PBEsol predicts that LiTeF₆ in Fm3̄m, cubic has a lowest zone-center optical phonon frequency (negative if imaginary) of -29.37 cm^-1.
r²SCAN gives Sn₂PbSSeTe in I4mm, tetragonal a lowest zone-center optical phonon frequency (negative if imaginary) of -58.67 cm^-1.
PBEsol predicts that CaAl2Te4 in I422 has a lowest zone-center optical phonon frequency (negative if imaginary) of 48.77 cm^-1, a Tr(κ_L)/3 at 300 K of 1.351 W/(m K), a lattice thermal conductivity perpendicular to the c axis at 300 K of 0.786 W/(m K), a c-axis phonon thermal conductivity κ_ph at T = 300 K of 2.482 W/(m K) and an orientation-averaged phonon thermal conductivity at 300 K for isotopically pure material of 1.363 W/(m K).
PET-OMat-S (machine-learned potential) gives GaAl₂N₂P in I4̄m2, tetragonal a lowest zone-center optical phonon frequency (negative if imaginary) of 159.9 cm^-1.
PBEsol predicts that CsKNaSb in P-3m1 has a lowest zone-center optical phonon frequency (negative if imaginary) of 35.97 cm^-1.
PBEsol gives CuAgGa₂S₂Se₂ in P1, triclinic (in the CuAgIn₂S₂Se₂ lattice) a lowest zone-center optical phonon frequency (negative if imaginary) of 53.65 cm^-1.
r²SCAN predicts that La₃SnO in Pm3̄m, cubic (biaxially strained by +0.8% in the (001) plane) has a lowest zone-center optical phonon frequency (negative if imaginary) of 92.67 cm^-1.
PET-OMAD-S (machine-learned potential) predicts that Au3PS4 in I-42m has a lowest zone-center optical phonon frequency (negative if imaginary) of -32.99 cm^-1.